Compound; Space group; Theory; Result
FeKBr₃; Pnma, orthorhombic; r²SCAN+U+rVV10; "shear modulus of elasticity 13.7 GPa; Young's modulus of elasticity 34.8 GPa; Poisson ratio (ν) 0.27; ρ 4.08 g cm⁻³; modulus of hydrostatic compression 25.0 GPa; universal anisotropy 0.49"
NaTl2USe4; P2/m; r²SCAN+rVV10 shifted to the HSE06 gap; "long-wavelength index of refraction 2.85; clamped-ion dielectric permittivity ε(∞) 8.13; n at 589 nm 3.37; Δn (long-wavelength limit) 0.470; birefringence at a wavelength of 589 nm 0.553; lowest photon energy with direct absorption coefficient α_dir ≥ 1 μm⁻¹ 1.45 eV"